Simulation summary

According to r2SCAN, monoclinic Ba5LaPd4 intermetallic (space group C2/m) has an interband ε2 (3 eV) of 8.1 and an interband ε2 (5 eV) of 2.9.
According to r2SCAN, hexagonal SrIn3 intermetallic (space group P6_3/mmc) has an interband ε2 (0.5 eV) of 62, an interband ε2 (0.75 eV) of 49, an interband ε2 (1 eV) of 45, an interband ε2 (1.25 eV) of 39, an interband ε2 (1.5 eV) of 36 and an interband ε2 (2 eV) of 17.
At the r2SCAN level, tetragonal Mg4RhPd intermetallic (space group P4/mmm) shows an interband ε2 (3 eV) of 11 and an interband ε2 (5 eV) of 4.0.
At the r2SCAN level, hexagonal scandium magnesium antimonide Sc6MgSb2 (space group P-62m) shows an interband ε2 (3 eV) of 11 and an interband ε2 (5 eV) of 9.2.
According to r2SCAN, tetragonal ZrCu4 intermetallic (space group I4/m) has an interband ε2 (0.5 eV) of 35, an interband ε2 (0.75 eV) of 40, an interband ε2 (1 eV) of 41, an interband ε2 (1.25 eV) of 32, an interband ε2 (1.5 eV) of 23 and an interband ε2 (2 eV) of 21.
According to r2SCAN, orthorhombic Sc2AgIn3 intermetallic (space group Pmm2) has an interband ε2 (3 eV) of 18 and an interband ε2 (5 eV) of 7.3.
At the r2SCAN level, rhombohedral AuSbAs2 (space group R3m) shows an interband ε2 (0.5 eV) of 126, an interband ε2 (0.75 eV) of 100, an interband ε2 (1 eV) of 60, an interband ε2 (1.25 eV) of 75, an interband ε2 (1.5 eV) of 37 and an interband ε2 (2 eV) of 18.
According to r2SCAN, rhombohedral SrIr3 intermetallic (space group R-3m) has an interband ε2 (3 eV) of 17 and an interband ε2 (5 eV) of 7.2.
According to r2SCAN, hexagonal titanium nickel phosphide TiNiP (space group P-62m) has an interband ε2 (3 eV) of 17 and an interband ε2 (5 eV) of 8.5.
According to r2SCAN, Au5Ge (space group C2) has an interband ε2 (0.5 eV) of 84, an interband ε2 (0.75 eV) of 89, an interband ε2 (1 eV) of 54, an interband ε2 (1.25 eV) of 34, an interband ε2 (1.5 eV) of 26 and an interband ε2 (2 eV) of 18.
According to r2SCAN, trigonal BaLaPt2Zn2 intermetallic (space group P-3m1) has an interband ε2 (0.5 eV) of 36, an interband ε2 (0.75 eV) of 26, an interband ε2 (1 eV) of 27, an interband ε2 (1.25 eV) of 27, an interband ε2 (1.5 eV) of 26 and an interband ε2 (2 eV) of 12.
According to r2SCAN+rVV10, cubic SrBi3 intermetallic (space group Pm-3m) has an interband ε2 (3 eV) of 6.2 and an interband ε2 (5 eV) of 4.2.